Calculated properties

hydroxylated monoclinic HfO2(-111), with 2.3 terminal OH, 2.3 bridging OH and 2.3 H2O per nm², C atom (in C12H33HfN4; bonded to 3 H and C; one of 4 alike) of reacted Hf(NEtMe)4 (turned into C12H33HfN4 (with H from the slab, on Hf and O)), coverage 0.76 per nm² by HSE06 ΔSCF on r2SCAN+rVV10 geometries (remark: its lab check passed, but had no case like this; other products may be lower) → C 1s binding energy (referenced to the vacuum level of the adsorbate-free surface, calibrated to one measured line) 289.76 eV
α-cristobalite SiO2(101) surface with 2.4 OSi(CH3)3 and 2.4 OH groups per nm², C atom (in a molecule with no bond to the surface; bonded to H, O and C) of intact adsorbed butanal, coverage 0.61 per nm² by r2SCAN ΔSCF on r2SCAN+rVV10 geometries (remark: its lab check passed, but had no case like this; one of several forms of this termination; at best metastable, as a reacted form is lower; less sure, as electrons probably drifted into a level that the hole pulls down) → C 1s binding energy (referenced to the vacuum level of the adsorbate-free surface, calibrated to one measured line) 292.77 eV
hydroxylated monoclinic ZrO2(-111) surface (4.5 bridging OH/nm²), C atom (bonded to 3 C and Hf; one of 2 alike) of intact adsorbed Hf(MeCp)2Me(OMe), coverage 0.75 per nm² by r2SCAN ΔSCF on r2SCAN+rVV10 geometries (remark: its lab check passed, but had no case like this) → C 1s binding energy (referenced to the vacuum level of the adsorbate-free surface, calibrated to one measured line) 289.36 eV
AlN(10-10) slab with each top Al terminated by a single OH and each top N by a single H, C atom (bonded to 3 H and Al; one of 3 alike) of intact adsorbed AlMe3, coverage 1.08 per nm² by HSE06 ΔSCF on r2SCAN+rVV10 geometries (remark: its lab check passed, but had no case like this; the surface is metastable, as it has a lower form) → C 1s binding energy (referenced to the vacuum level of the adsorbate-free surface, calibrated to one measured line) 287.51 eV
clean Ru(0001), C atom (in CO; bonded to O, and to Ru of the surface) of the adsorbed product of the step W(CO)6 → W(CO)5* + CO*, coverage 0.99 per nm² by RPBE ΔSCF on r2SCAN+rVV10 geometries (remark: its lab check passed, but had no case like this; the product may have lower forms) → binding energy of the C 1s photoemission line (zero at the Fermi level, calibrated using one measured line) 285.42 eV
hydroxylated α-Al2O3 (0001) facet with bridge-bonded OH at a surface concentration of 15.3/nm², C atom (bonded to 3 H and C; one of 6 alike) of intact adsorbed Al(OiPr)3, coverage 0.73 per nm² by r2SCAN ΔSCF on r2SCAN+rVV10 geometries (remark: its lab check passed, but had no case like this) → C 1s binding energy (referenced to the vacuum level of the adsorbate-free surface, calibrated to one measured line) 289.22 eV